First-principles data

* substrate-free HfO2 film with a thickness of 6 cation layers, cut parallel to the (100) plane of the polar Pca21 crystal, c-axis polarization, substitution of 2 F for one O on both sides of the slab (1 per side, cell area 25 Å²): r2SCAN on r2SCAN+rVV10 geometries (remark: not checked against measurements; the bare film is only metastable) energy change from the bare film (per O replaced by 2 F, taking up HF and giving off H2O, negative if favorable) -2.695 eV
* substrate-free Hf0.5Zr0.5O2 film with a thickness of 4 cation layers, cut parallel to the (011) plane of the polar Pca21 crystal, polar axis: c, ordering: alternate Hf and Zr planes, adsorbates per 37 Å²: 1 OH⁻ on positive face, 1 H⁺ on negative face: r2SCAN on r2SCAN+rVV10 geometries (remark: not checked against measurements; the bare film is only metastable) energy change from the bare film (per pair of charges put on the faces, taking up H2O, negative if favorable) -3.269 eV